First-principles data

| crystal | space group | case | method | result |
|---|---|---|---|---|
| K2TiN2 | P-3m1 | (0001) biaxial strain, ε_∥ = +2.4%, ε_⊥ = 0 | HSE06 hybrid DFT | near-Fermi-level density of states (DOS, window half-width ≈ 0.2 eV) 0.377 states/eV per atom; ΔE vs. the undeformed cell 12.42 meV/atom; direction-averaged in-plane stress σ_ip (positive for tension) 4.256 GPa |
| Ta3WTi2C6 | P-3m1 | +1% axial strain in the [11-20] direction | vdW-DF3-opt1 | average volume per atom 10.6 Å3/atom |
| Co2C | Pnnm | -1.5% axial strain in the [100] direction | PET-OMAD-S (machine-learned potential) | ΔE vs. the undeformed cell 1.163 meV/atom; σ (uniaxial, tension positive) -2.789 GPa |
| Ge6S3Se2Te | Cm | - | DFT (PBEsol) | minimum first-shell distance around S 2.447 Å; distance from sulfur to the furthest atom in its first coordination sphere 3.104 Å |